We ran r2SCAN on Ca4Ag2AuIn (R-3m) and found that its 400–700 nm absorption cross section per volume of a sphere in water in the small-particle limit is 38 μm²/μm³ and its 700–1350 nm absorption cross section per volume of a sphere in water in the small-particle limit is 3.8 μm²/μm³.
When beta-metaboric acid is calculated with HSE06, the calculated smallest valence-to-conduction band separation at the same k-point is 8.55 eV and the calculated band gap with SOC is 8.53 eV.
We ran r2SCAN on RuIrCuSi (F-43m) and found that its heat of formation is -0.31 eV per atom.
We ran r2SCAN+U on K2CrF5 (C2/c) and found that its energy above the hull (EAH) is 23 meV atom⁻¹ and its density ρ is 3.06 g cm⁻³.
When CoNi8Cu2 (C2/m) is calculated with r2SCAN, the avg. Bader vol. (Co) is 10.2 Å³, the avg. Bader vol. (Ni) is 10.7 Å³ and the avg. Bader vol. (Cu) is 10.7 Å³.
We ran r2SCAN on Pd8Cu3Au8 (P-1) and found that its avg. Bader vol. (Pd) is 15.3 Å³, its avg. Bader vol. (Cu) is 11.5 Å³ and its avg. Bader vol. (Au) is 17.3 Å³.
We ran r2SCAN on Ba2Ga6O11 (Pnnm) and found that its electron effective mass me* along the c direction is 0.33 m_e, its electron effective mass along a is 0.34 m_e and its effective mass of electrons along the crystallographic b axis is 0.37 m_e.
When Ca2Ag3AlGe4 (P-4m2) is calculated with r2SCAN, the maximum ρλ over the transport axes is 141 ×10⁻¹⁶ Ω m².